Calculated properties

MACE-MPA-0 (machine-learned potential) gives La2Mg5Sc(100) [I4/mmm, #139] (7.5 Å film) (remark: doubtful: the cell's symmetry or starting geometry may have kept it from a lower structure) a surface energy of 0.71 J/m². GW (G0W0 from PBEsol) gives InLiNiZr [F-43m, #216] a calculated widest band gap in the vicinity of the Fermi level of 0.974 eV and a calculated energy gap between occupied and unoccupied states of 0.974 eV. MACE-MPA-0 (machine-learned potential) gives Al3As2P [P6_3mc, #186] a compression modulus of 86 GPa. DFT-r2SCAN predicts that a Rb dopant on a Ba site (Rb_{Ba}) in BaBi3Ti [P6_3/mmc, #194] (1 in 6) has a density of states N(E) averaged over approximately E_F ± 0.4 eV of 0.595 states/eV per atom. PET-OMAD-S (machine-learned potential) gives As substituting for Sb in YGa2Sb [P4/mmm] (1 in 8) an energy of substitution of -0.16 eV. MACE-MPA-0 (machine-learned potential) gives Al3HfNiRh2Zr2(010) [Amm2, #38] (6.1 Å film) a surface energy of 1.82 J/m². rev-vdW-DF2 gives Mo2S3Se5Ta2 [Cm, #8] a volume of 20.3 Å^3/atom. DFT-PBEsol predicts that Ge2LaMn6Sn4 [P6/mmm, #191] has a density of states N(E) averaged over approximately E_F ± 0.4 eV of 0.633 states/eV per atom, a spin polarization P close to the Fermi level of -8.31 %, a G_VRH of 83.82 GPa, a Young's modulus (Voigt–Reuss–Hill average) of 207.1 GPa, an elastic stiffness constant C11 of 249.9 GPa and an elastic stiffness constant C12 of 79.16 GPa.